[PBEsol+DMFT] corundum-type V₂O₃, (101̄0) biaxial strain, ε = -1.2%: largest screened d-shell local moment in the paramagnetic phase = 1.618 Bohr magnetons, largest instantaneous d-shell moment m_inst = 2.057 Bohr magnetons, mass enhancement m*/m = 4.748
[PBEsol+DMFT] L12 TaCo3 (Pm-3m): largest screened d-shell local moment in the paramagnetic phase = 0.214 Bohr magnetons, largest instantaneous d-shell moment m_inst = 1.439 Bohr magnetons, mass enhancement m*/m = 1.480
[PBEsol+DMFT] Ni₅SiAs (P4/mmm, No. 123): largest screened d-shell local moment in the paramagnetic phase = 0.056 Bohr magnetons, largest instantaneous d-shell moment m_inst = 0.997 Bohr magnetons, mass enhancement m*/m = 1.318
[PBEsol+DMFT] MnAu2 (I4/mmm): largest screened d-shell local moment in the paramagnetic phase = 3.901 Bohr magnetons, largest instantaneous d-shell moment m_inst = 3.987 Bohr magnetons